Relaxed structures from a DFT study of Pb on Zn's site in MgZn7Se8 (F-43m)

They can include metastable forms and reference structures, such as a clean host or a free molecule. Learned potentials proposed many of the starting structures, and made any amorphous part.

A periodic cell (Mg4PbSe32Zn27, charge +2), relaxed in HSE06:
64
Lattice="0 11.4043 0 -11.4043 0 0 0 0 11.4043" pbc="T T T"
Zn -8.565 2.839 0.008
Zn -0.007 5.702 0.001
Zn -5.702 11.397 0.002
Se -4.267 1.421 1.411
Se -7.155 4.249 1.435
Se -1.422 4.265 1.417
Se -9.983 7.136 1.411
Se -4.238 7.167 1.428
Se -7.139 9.982 1.417
Se -1.448 9.956 1.444
Se -9.949 1.455 1.458
Zn -8.561 0.001 2.841
Zn -2.834 0.005 2.83
Zn -5.764 2.779 2.772
Zn 0.001 2.843 2.843
Zn -8.627 5.638 2.77
Zn -2.774 5.78 2.768
Zn -11.399 8.57 2.829
Zn -5.625 8.63 2.77
Se -7.158 1.446 4.241
Se -9.957 4.246 4.242
Se -4.175 4.193 4.17
Se -7.211 7.229 4.17
Se -1.433 7.166 4.233
Se -4.238 9.971 4.234
Se -1.416 1.421 4.263
Se -9.983 9.988 4.262
Zn -8.646 2.757 5.634
Zn -2.776 8.628 5.62
Mg -5.699 0.003 5.695
Mg -11.401 5.705 5.694
Pb -5.724 5.679 5.719
Zn -0.006 11.397 5.696
Zn -2.775 2.779 5.762
Zn -8.625 8.628 5.761
Se -9.995 1.408 7.142
Se -1.422 9.982 7.133
Se -4.245 1.447 7.154
Se -7.253 4.15 7.249
Se -1.438 4.249 7.151
Se -9.957 7.158 7.154
Se -4.177 7.226 7.205
Se -7.155 9.965 7.151
Zn -2.846 -0.001 8.556
Zn -5.638 2.758 8.643
Zn -0.012 2.837 8.561
Zn -2.776 5.638 8.621
Zn -8.646 5.764 8.641
Zn -5.766 8.626 8.62
Zn 0 8.558 8.556
Zn -8.565 11.391 8.56
Se -1.462 1.453 9.944
Se -9.95 9.942 9.944
Se -7.147 1.409 9.99
Se -4.245 4.245 9.954
Se -9.995 4.256 9.99
Se -1.416 7.137 9.978
Se -7.159 7.157 9.953
Se -4.268 9.988 9.977
Mg -11.398 0.006 11.394
Zn -2.846 2.841 11.399
Mg -5.699 5.705 11.397
Zn -8.562 8.557 11.398
Zn -2.834 8.571 11.393

A periodic cell (Mg4PbSe32Zn27, charge +1, net moment 1 μB), relaxed in HSE06:
64
Lattice="0 11.4043 0 -11.4043 0 0 0 0 11.4043" pbc="T T T"
Zn -8.558 2.845 0.001
Se -4.259 1.407 1.397
Se -9.945 1.458 1.45
Se -7.153 4.249 1.44
Se -1.402 4.266 1.399
Se -9.995 7.143 1.397
Se -4.239 7.164 1.44
Se -7.137 10 1.398
Se -1.447 9.956 1.443
Zn -8.559 0.002 2.837
Zn -11.4 2.844 2.838
Zn -5.731 2.783 2.774
Zn -8.62 5.67 2.774
Zn -2.782 5.738 2.777
Zn -5.664 8.621 2.778
Zn -0.001 8.565 2.834
Zn -2.838 11.402 2.834
Se -4.111 4.119 4.107
Se -7.284 7.291 4.107
Se -7.156 1.452 4.235
Se -9.95 4.246 4.236
Se -1.445 7.164 4.234
Se -4.238 9.958 4.235
Se -1.401 1.407 4.255
Se -9.996 10.002 4.255
Mg -5.696 0.004 5.692
Zn -8.628 2.773 5.661
Zn -2.777 2.783 5.728
Mg -11.399 5.706 5.691
Pb -5.712 5.691 5.709
Zn -8.62 8.625 5.727
Zn -2.781 8.621 5.661
Zn 0 11.402 5.693
Se -10 1.401 7.137
Se -1.444 4.249 7.149
Se -7.153 9.958 7.149
Se -1.402 10 7.133
Se -4.24 1.453 7.152
Se -9.95 7.163 7.152
Se -7.305 4.097 7.301
Se -4.11 7.292 7.281
Zn -2.842 0.003 8.554
Zn -5.665 2.774 8.625
Zn -0.005 2.845 8.554
Zn -8.629 5.737 8.623
Zn -2.777 5.671 8.616
Zn -11.4 8.56 8.554
Zn -5.731 8.625 8.616
Zn -8.558 11.396 8.554
Se -1.454 1.458 9.941
Se -4.239 4.246 9.946
Se -7.156 7.162 9.946
Se -9.945 9.948 9.941
Se -7.141 1.401 9.997
Se -10.001 4.262 9.996
Se -1.4 7.144 9.992
Se -4.259 10.002 9.991
Mg -11.397 0.006 11.392
Zn -2.842 2.844 11.397
Mg -5.696 5.706 11.394
Zn 0 5.705 11.401
Zn -8.558 8.56 11.396
Zn -2.838 8.565 11.4
Zn -5.697 11.403 11.401

A periodic cell (Mg4PbSe32Zn27), relaxed in HSE06 with forces of up to 0.17 eV/Å left:
64
Lattice="0 11.4043 0 -11.4043 0 0 0 0 11.4043" pbc="T T T"
Mg -11.4 0.003 0.001
Zn -2.84 2.844 0.006
Zn -8.551 2.852 -0.001
Mg -5.697 5.706 0.003
Zn -8.56 8.564 0.006
Zn -2.851 8.553 0.021
Se -4.252 1.39 1.396
Se -1.378 4.268 1.385
Se -10.014 7.15 1.396
Se -7.136 10.026 1.384
Se -9.943 1.461 1.45
Se -7.157 4.247 1.457
Se -4.248 7.155 1.473
Se -1.451 9.952 1.458
Zn -8.561 -0.001 2.846
Zn -5.716 2.774 2.784
Zn 0 2.843 2.846
Zn -8.629 5.688 2.785
Zn -2.793 5.684 2.798
Zn -5.72 8.611 2.797
Zn -0.015 8.553 2.859
Zn -2.851 11.388 2.859
Se -4.06 4.022 4.064
Se -7.382 7.345 4.063
Se -7.161 1.45 4.245
Se -9.954 4.243 4.244
Se -1.387 1.388 4.261
Se -1.469 7.156 4.254
Se -4.248 9.934 4.254
Se -10.016 10.017 4.261
Pb -5.625 5.782 5.64
Zn -11.385 0.02 5.704
Mg -5.698 0.001 5.702
Zn -8.587 2.817 5.696
Zn -2.78 2.773 5.72
Mg -11.403 5.705 5.702
Zn -8.631 8.624 5.72
Zn -2.786 8.617 5.726
Se -9.985 1.419 7.139
Se -1.374 10.03 7.143
Se -4.24 1.449 7.165
Se -1.453 4.248 7.161
Se -9.955 7.164 7.165
Se -7.155 9.95 7.162
Se -7.253 4.151 7.261
Se -4.041 7.362 7.405
Zn -8.55 0.005 8.556
Zn -2.84 0.001 8.566
Zn -5.691 2.814 8.595
Zn -11.399 2.854 8.557
Zn -8.589 5.713 8.595
Zn -2.771 5.689 8.643
Zn -11.403 8.564 8.566
Zn -5.714 8.632 8.643
Se -1.444 1.462 9.949
Se -9.942 9.96 9.949
Se -7.133 1.416 9.994
Se -4.238 4.243 9.959
Se -9.987 4.272 9.994
Se -7.16 7.165 9.96
Se -1.381 7.151 10.027
Se -4.253 10.023 10.027
Zn -5.697 0.02 11.398
Zn -11.385 5.707 11.398

A periodic cell (Mg4PbSe32Zn27, charge +2), relaxed in DD-RSH-CAM:
64
Lattice="0 11.4043 0 -11.4043 0 0 0 0 11.4043" pbc="T T T"
Zn -8.564 2.84 0.009
Zn -0.007 5.7 0.001
Zn -5.703 11.397 0.002
Se -4.269 1.423 1.413
Se -7.146 4.258 1.427
Se -1.425 4.264 1.421
Se -9.981 7.135 1.412
Se -4.246 7.159 1.421
Se -7.14 9.978 1.42
Se -1.442 9.963 1.437
Se -9.956 1.449 1.452
Zn -8.56 0.002 2.842
Zn -2.835 0.005 2.83
Zn -11.402 2.845 2.844
Zn -5.767 2.781 2.774
Zn -8.624 5.636 2.772
Zn -2.776 5.782 2.771
Zn -11.399 8.57 2.829
Zn -5.623 8.628 2.772
Se -7.149 1.44 4.25
Se -4.184 4.199 4.179
Se -7.205 7.22 4.179
Se -1.426 7.158 4.241
Se -4.247 9.978 4.242
Se -1.418 1.424 4.263
Se -9.963 4.254 4.251
Se -9.98 9.986 4.263
Zn -8.644 2.758 5.632
Zn -2.778 8.626 5.618
Mg -5.699 0.005 5.694
Mg -11.4 5.706 5.694
Pb -5.724 5.679 5.719
Zn -0.006 11.397 5.697
Zn -2.777 2.781 5.764
Zn -8.623 8.626 5.763
Se -9.993 1.41 7.143
Se -4.255 1.441 7.145
Se -1.43 4.258 7.142
Se -9.963 7.149 7.145
Se -7.146 9.972 7.142
Se -1.426 9.978 7.133
Se -7.244 4.158 7.24
Se -4.187 7.217 7.199
Zn -2.847 0.001 8.555
Zn -5.636 2.76 8.642
Zn -0.013 2.838 8.56
Zn -2.778 5.635 8.619
Zn -8.644 5.765 8.639
Zn -11.402 8.557 8.555
Zn -5.768 8.625 8.618
Zn -8.564 11.39 8.559
Se -7.148 1.411 9.988
Se -1.457 1.447 9.951
Se -9.993 4.255 9.988
Se -4.254 4.254 9.961
Se -7.151 7.148 9.959
Se -1.418 7.136 9.975
Se -9.956 9.947 9.95
Se -4.269 9.986 9.975
Mg -11.397 0.006 11.393
Zn -2.846 2.842 11.398
Mg -5.698 5.706 11.396
Zn -8.561 8.556 11.396
Zn -2.834 8.571 11.393

A periodic cell (Mg4PbSe32Zn27, charge +1, net moment 1 μB), relaxed in DD-RSH-CAM:
64
Lattice="0 11.4043 0 -11.4043 0 0 0 0 11.4043" pbc="T T T"
Zn -8.557 2.846 0.002
Se -4.259 1.408 1.398
Se -9.952 1.452 1.443
Se -7.145 4.257 1.433
Se -1.403 4.265 1.4
Se -9.995 7.144 1.398
Se -4.245 7.158 1.433
Se -7.138 9.999 1.399
Se -1.44 9.963 1.436
Zn -8.559 0.003 2.837
Zn -11.4 2.844 2.839
Zn -5.732 2.785 2.775
Zn -8.618 5.669 2.774
Zn -2.783 5.74 2.778
Zn -5.663 8.62 2.779
Zn -0.001 8.565 2.834
Zn -2.838 11.401 2.834
Se -4.114 4.121 4.11
Se -7.282 7.288 4.109
Se -7.15 1.446 4.242
Se -9.956 4.252 4.243
Se -1.439 7.157 4.241
Se -4.245 9.964 4.241
Se -1.402 1.407 4.255
Se -9.996 10.001 4.254
Mg -5.696 0.005 5.691
Zn -8.627 2.773 5.66
Zn -2.778 2.784 5.728
Mg -11.398 5.707 5.691
Pb -5.712 5.691 5.71
Zn -8.618 8.625 5.727
Zn -2.782 8.62 5.66
Zn 0 11.402 5.693
Se -10.001 1.401 7.138
Se -4.247 1.446 7.145
Se -1.437 4.257 7.142
Se -9.956 7.156 7.145
Se -7.146 9.964 7.141
Se -1.403 9.999 7.134
Se -7.304 4.098 7.3
Se -4.112 7.29 7.279
Zn -2.843 0.003 8.554
Zn -5.664 2.775 8.625
Zn -0.006 2.845 8.553
Zn -8.628 5.738 8.622
Zn -2.777 5.67 8.615
Zn -11.399 8.56 8.554
Zn -5.732 8.625 8.615
Zn -8.557 11.395 8.553
Se -1.448 1.451 9.947
Se -9.951 9.954 9.948
Se -7.142 1.401 9.997
Se -10.001 4.261 9.997
Se -4.246 4.253 9.953
Se -1.401 7.144 9.992
Se -7.15 7.155 9.951
Se -4.259 10.002 9.991
Mg -11.396 0.007 11.391
Zn -2.842 2.844 11.396
Mg -5.695 5.707 11.394
Zn 0 5.706 11.401
Zn -8.558 8.559 11.396
Zn -2.838 8.566 11.401
Zn -5.697 11.403 11.401

A periodic cell (Mg4PbSe32Zn27), relaxed in DD-RSH-CAM:
64
Lattice="0 11.4043 0 -11.4043 0 0 0 0 11.4043" pbc="T T T"
Mg -11.4 0.004 0.001
Zn -2.839 2.843 0.007
Zn -8.552 2.852 0.001
Mg -5.696 5.707 0.003
Zn -8.56 8.564 0.007
Zn -2.851 8.553 0.022
Se -4.251 1.389 1.397
Se -9.949 1.454 1.445
Se -7.15 4.254 1.45
Se -1.378 4.267 1.385
Se -10.015 7.152 1.396
Se -7.137 10.026 1.385
Se -4.254 7.149 1.469
Se -1.445 9.959 1.452
Zn -8.561 -0.001 2.846
Zn -5.719 2.771 2.782
Zn -0.001 2.842 2.846
Zn -8.633 5.684 2.782
Zn -2.792 5.685 2.797
Zn -5.719 8.612 2.796
Zn -0.016 8.553 2.859
Zn -2.851 11.387 2.859
Se -4.055 4.013 4.059
Se -7.392 7.35 4.058
Se -7.156 1.441 4.251
Se -1.388 1.387 4.26
Se -9.963 4.248 4.251
Se -1.465 7.15 4.261
Se -4.254 9.938 4.261
Se -10.017 10.016 4.26
Pb -5.608 5.797 5.633
Zn -11.384 0.021 5.705
Mg -5.696 0 5.701
Zn -8.588 2.816 5.693
Zn -2.777 2.77 5.723
Mg 0.001 5.707 5.702
Zn -8.634 8.627 5.723
Zn -2.787 8.617 5.726
Se -9.983 1.421 7.142
Se -1.375 10.029 7.144
Se -4.246 1.441 7.161
Se -1.446 4.255 7.155
Se -9.963 7.157 7.161
Se -7.149 9.957 7.155
Se -7.253 4.151 7.26
Se -4.039 7.365 7.413
Zn -8.55 0.004 8.556
Zn -2.839 0 8.567
Zn -5.688 2.814 8.595
Zn -11.4 2.854 8.557
Zn -8.589 5.716 8.596
Zn -2.77 5.686 8.645
Zn -5.717 8.633 8.644
Zn 0.001 8.564 8.567
Se -7.135 1.418 9.992
Se -1.439 1.456 9.955
Se -4.245 4.248 9.968
Se -9.986 4.269 9.992
Se -7.155 7.159 9.968
Se -1.383 7.152 10.027
Se -9.948 9.965 9.955
Se -4.252 10.021 10.027
Zn -5.698 0.021 11.397
Zn -11.384 5.706 11.397

A periodic cell (Mg4PbSe32Zn27), relaxed in HSE06:
64
Lattice="0 11.4043 0 -11.4043 0 0 0 0 11.4043" pbc="T T T"
Zn -5.7 0.008 0.014
Zn -8.563 2.838 0.005
Zn -2.854 2.844 0.011
Zn -0.015 5.699 0.015
Zn -2.847 8.555 0.009
Se -4.267 1.403 1.413
Se -7.162 4.242 1.449
Se -1.411 4.266 1.41
Se -10.019 7.143 1.39
Se -7.14 10.011 1.388
Se -9.956 1.456 1.461
Se -4.246 7.16 1.459
Se -1.457 9.954 1.457
Zn -5.721 2.794 2.804
Zn -8.632 5.683 2.775
Zn -2.817 5.701 2.816
Zn -5.707 8.606 2.794
Zn -0.01 8.555 2.847
Zn -8.565 11.397 2.844
Zn -0.011 2.844 2.853
Zn -2.854 11.398 2.854
Se -7.388 7.348 4.044
Se -4.109 4.077 4.109
Se -7.169 1.445 4.242
Se -9.953 4.236 4.24
Se -1.46 7.16 4.246
Se -4.246 9.937 4.245
Se -1.413 1.404 4.266
Se -10.024 10.017 4.259
Zn -0.015 0.008 5.7
Zn -8.624 2.777 5.693
Zn -2.804 2.794 5.721
Mg -11.402 5.702 5.7
Pb -5.737 5.752 5.738
Zn -8.633 8.622 5.703
Zn -2.794 8.606 5.706
Mg -5.701 11.401 5.7
Se -10.013 1.386 7.143
Se -1.389 10.011 7.14
Se -4.242 1.445 7.168
Se -1.45 4.242 7.161
Se -9.946 7.157 7.162
Se -7.156 9.939 7.155
Se -7.351 4.048 7.35
Se -4.043 7.35 7.388
Zn -5.694 2.777 8.623
Zn -0.006 2.838 8.562
Zn -8.626 5.695 8.625
Zn -2.776 5.683 8.632
Zn -11.402 8.55 8.557
Zn -5.703 8.622 8.633
Zn -8.555 11.388 8.554
Zn -2.845 11.398 8.564
Se -7.163 7.158 9.946
Se -9.947 9.942 9.946
Se -7.145 1.386 10.013
Se -1.462 1.456 9.955
Se -4.24 4.236 9.952
Se -10.022 4.257 10.021
Se -1.389 7.143 10.018
Se -4.259 10.018 10.024
Mg -5.7 5.702 11.401
Zn -8.558 8.55 11.401
Mg -11.402 11.403 11.401

A periodic cell (Mg4PbSe32Zn27), relaxed in DD-RSH-CAM with forces of up to 0.12 eV/Å left:
64
Lattice="0 11.4043 0 -11.4043 0 0 0 0 11.4043" pbc="T T T"
Zn -5.697 0.011 0.015
Zn -8.562 2.837 0.004
Zn -2.853 2.843 0.012
Zn -0.016 5.697 0.016
Zn -8.558 8.551 0
Zn -2.848 8.553 0.011
Se -4.264 1.404 1.414
Se -7.153 4.251 1.44
Se -1.411 4.266 1.411
Se -10.019 7.143 1.387
Se -7.137 10.012 1.386
Se -1.449 9.963 1.448
Se -9.963 1.449 1.453
Se -4.256 7.151 1.456
Zn -5.725 2.793 2.804
Zn -8.635 5.681 2.775
Zn -2.821 5.699 2.82
Zn -5.712 8.601 2.799
Zn -0.012 8.553 2.848
Zn -8.564 11.397 2.843
Zn -0.013 2.843 2.852
Zn -2.856 11.395 2.856
Se -4.114 4.074 4.114
Se -7.396 7.344 4.05
Se -9.959 4.24 4.245
Se -7.162 1.436 4.251
Se -1.414 1.404 4.264
Se -1.456 7.151 4.256
Se -4.253 9.937 4.252
Se -10.025 10.019 4.256
Zn -0.015 0.01 5.696
Zn -8.62 2.781 5.693
Zn -2.805 2.793 5.725
Mg -11.399 5.702 5.697
Pb -5.734 5.769 5.734
Zn -8.639 8.624 5.707
Zn -2.799 8.601 5.711
Mg -5.699 11.398 5.698
Se -10.01 1.386 7.141
Se -7.147 9.946 7.147
Se -1.387 10.011 7.136
Se -4.252 1.437 7.161
Se -1.441 4.251 7.152
Se -9.956 7.15 7.156
Se -7.337 4.068 7.336
Se -4.05 7.345 7.396
Zn -5.694 2.781 8.62
Zn -0.005 2.838 8.561
Zn -8.626 5.698 8.626
Zn -2.776 5.681 8.634
Zn -5.707 8.625 8.638
Zn 0 8.551 8.558
Zn -8.554 11.389 8.554
Zn -2.843 11.397 8.563
Se -7.142 1.386 10.01
Se -1.453 1.449 9.962
Se -4.245 4.24 9.959
Se -10.021 4.256 10.02
Se -1.387 7.142 10.018
Se -7.157 7.15 9.956
Se -9.951 9.948 9.951
Se -4.256 10.02 10.025
Mg -5.698 5.702 11.398
Mg -11.399 11.401 11.398
